| Compound | System | Theory | Remark | Result |
|---|---|---|---|---|
| single-atom Cl adsorbate on the Rh(100) facet | - | rev-vdW-DF2 | - | adsorption zero-point energy difference, adsorbed minus free state 0.03 eV; net Bader charge of the adsorbate -0.39 e; adsorption-induced work function change at a coverage of one adsorbate per 1.16 nm² -0.06 eV; maximum harmonic vibrational wavenumber of the adsorbate 198 1/cm |
| atomic Br adsorbed on Al-terminated D023-ZrAl3(110) | - | rev-vdW-DF2 | - | adsorption zero-point energy difference, adsorbed minus free state 0.02 eV; net Bader charge of the adsorbate -0.82 e; adsorption-induced work function change at a coverage of one adsorbate per 1.47 nm² 0.10 eV; maximum harmonic vibrational wavenumber of the adsorbate 144 1/cm |
| ScCl₃/ScSi(010) (Sc/Si-terminated, axis convention c < a < b) | - | rev-vdW-DF2 | - | adsorption zero-point energy difference, adsorbed minus free state 0.03 eV; net Bader charge of the adsorbate -0.72 e; adsorption-induced work function change at a coverage of one adsorbate per 1.16 nm² 0.65 eV; maximum harmonic vibrational wavenumber of the adsorbate 334 1/cm |
| Al(Me-amd)(CH3)2 adsorbed on Al/Cu-terminated η2-CuAl(001) (axes b < c < a) | Me-amd: N,N'-dimethylacetamidinate | rev-vdW-DF2 | - | adsorption zero-point energy difference, adsorbed minus free state 0.03 eV; net Bader charge of the adsorbate -1.61 e; adsorption-induced work function change at a coverage of one adsorbate per 1.23 nm² -0.11 eV; maximum harmonic vibrational wavenumber of the adsorbate 3014 1/cm |
| Ir(2,4-pentanedionate)3 surface species on (100)-oriented iridium | acac: acetylacetonate | rev-vdW-DF2 | - | adsorption zero-point energy difference, adsorbed minus free state -0.04 eV; net Bader charge of the adsorbate -0.35 e; adsorption-induced work function change at a coverage of one adsorbate per 1.86 nm² -1.66 eV; maximum harmonic vibrational wavenumber of the adsorbate 3114 1/cm |
| SiI3OC(CH3)(CHC(CH3)(O)) adsorbed on Ni/Si-terminated NiSi(010) (axes b < a < c) | - | rev-vdW-DF2 | a lower, chelated state may have been missed | adsorption zero-point energy difference, adsorbed minus free state -0.05 eV; net Bader charge of the adsorbate -2.17 e; adsorption-induced work function change at a coverage of one adsorbate per 1.73 nm² -0.43 eV; maximum harmonic vibrational wavenumber of the adsorbate 3052 1/cm |
| CH₂NH* on Al-terminated NiAl(100) | - | rev-vdW-DF2 | - | adsorption zero-point energy difference, adsorbed minus free state 0.06 eV; net Bader charge of the adsorbate -1.58 e; adsorption-induced work function change at a coverage of one adsorbate per 1.0 nm² -0.35 eV; maximum harmonic vibrational wavenumber of the adsorbate 3312 1/cm |
| AlCpCl2 adsorbed on Al/Cu-terminated θ-CuAl2(101) | - | rev-vdW-DF2 | - | adsorption zero-point energy difference, adsorbed minus free state -0.03 eV; net Bader charge of the adsorbate -0.37 e; adsorption-induced work function change at a coverage of one adsorbate per 1.41 nm² -0.17 eV; maximum harmonic vibrational wavenumber of the adsorbate 3134 1/cm |
| CH3NH2 adsorbed on Si-terminated Mo5Si3(110) | - | rev-vdW-DF2 | - | adsorption zero-point energy difference, adsorbed minus free state 0.08 eV; net Bader charge of the adsorbate 0.06 e; adsorption-induced work function change at a coverage of one adsorbate per 1.01 nm² -0.80 eV; maximum harmonic vibrational wavenumber of the adsorbate 3358 1/cm |
| CH₃CHNCH₃ adsorbed on the Co/Si-terminated CoSi₂(110) surface | - | rev-vdW-DF2 | - | adsorption zero-point energy difference, adsorbed minus free state 0.06 eV; net Bader charge of the adsorbate -1.25 e; adsorption-induced work function change at a coverage of one adsorbate per 1.21 nm² -0.51 eV; maximum harmonic vibrational wavenumber of the adsorbate 3012 1/cm |
| cyclopentadiene adsorbed on Al/Ru-terminated RuAl(110) | - | rev-vdW-DF2 | - | adsorption zero-point energy difference, adsorbed minus free state 0.03 eV; net Bader charge of the adsorbate -0.54 e; adsorption-induced work function change at a coverage of one adsorbate per 1.01 nm² -0.61 eV; maximum harmonic vibrational wavenumber of the adsorbate 3075 1/cm |
| Al(Me-amd)I2* on Al-terminated Ni₂Al₃(101̄1) | Me-amd: N,N'-dimethylacetamidinate | rev-vdW-DF2 | an adsorbate has partly split; some starts fell apart, so it may be short-lived | adsorption zero-point energy difference, adsorbed minus free state 0 eV; net Bader charge of the adsorbate -2.67 e; adsorption-induced work function change at a coverage of one adsorbate per 1.21 nm² -0.10 eV; maximum harmonic vibrational wavenumber of the adsorbate 3013 1/cm |